{"compound": "cubic Zr₂TcRu", "space_group": "Fm3̄m", "method": "r2SCAN", "phonon-limited resistivity at 300 K along the most conductive direction (r2SCAN) [uOhm cm]": 4.34, "maximum-to-minimum directional resistivity ratio from the r²SCAN functional": 1.00, "ρph(77 K) from Ziman's formula with r2SCAN [uOhm cm]": 0.60, "phonon-limited (1/ρ)(dρ/dT) at T = 300 K from r2SCAN [% per K]": 0.367, "r2SCAN Drude scattering time τ at 300 K [fs]": 28.1, "r2SCAN plasma frequency [eV]": 6.33}
{"compound": "orthorhombic Nb₆InC₄", "space_group": "Cmcm", "method": "r2SCAN", "phonon-limited resistivity at 300 K along the most conductive direction (r2SCAN) [uOhm cm]": 46.31}